First-principles data

* CaF2 [Fm-3m], O on F's site next to O on F's site, charge 0, atom: Ca with 2 O at 2.25 to 2.26 Å and 6 F at 2.30 to 2.38 Å, 2.3 Å from the defect: r²SCAN ΔSCF (remark: such values missed their lab check, which had only other elements) core-level Ca 2p binding-energy shift (relative to the perfect crystal) -0.98 eV, initial-state part of the Ca 2p shift (relative to the perfect crystal) -0.70 eV, final-state (screening) part of the Ca 2p shift (relative to the perfect crystal) -0.28 eV